Calculated properties

Q: What does r²SCAN give for NaSrCa$_{2}$Nb$_{4}$O$_{12}$ [No. 59]?
A: The average volume per atom is 12.4 Å³ per atom.

Task: estimate the r²SCAN+rVV10 result for the sodium tungsten oxide Na$_{3}$W$_{2}$O$_{7}$ [No. 14].
Answer: average volume per atom 11.9 Å³ per atom

Task: estimate the r²SCAN result for Zr$_{3}$C$_{2}$Cl$_{2}$ [No. 166].
Answer: average volume per atom 17.3 Å³ per atom

Q: What does HSE give for SrZn2N2 [P-3m1]?
A: The average volume per atom is 13.4 Å³ per atom.